Simulation summary

Within HSE06-D3(BJ)//r²SCAN+rVV10 with a CCSD(T) cluster correction, the reaction SiH2Cl2(g) → SiHCl2* + H* (dissociative adsorption) at the two atoms of one dimer (bare Si and bare Si) on Si(001)-(2×1) with all other surface sites capped by Cl (2.36 nm² surface cell) (remark: not checked against measurements) is found to have an adsorption energy prior to reaction, negative for binding of -0.67 eV and an overall reaction energy, from the separated reactants to the product of -2.32 eV. Within LDA, monoclinic (P21/c) ZrO2:Ge, 6.25% cation substitution, dopants in successive adjacent cation planes perpendicular to the polar phase's c direction (Zr30Ge2O64 periodic cell, no epitaxial constraint, relaxed lattice) (remark: not checked against measurements) is found to have a minimum pseudocubic lattice parameter of 5.073 Å, a bpc (apc ≤ bpc ≤ cpc) of 5.131 Å and a longest cell edge in the pseudocubic setting of 5.269 Å.